Computed values

Q: What does DFT-PBEsol give for AlGaIn6N8 [P3m1] (biaxial ε∥ = +2.4%, (0001) plane)?
A: The strain energy Es is 13.65 meV per atom and the mean in-plane stress σ∥ (positive = tensile) is 6.332 GPa.